VLi3S3Te (space group R3m) / PBEsol (remark: doubtful) / atomic volume: 27.0 Å³/atom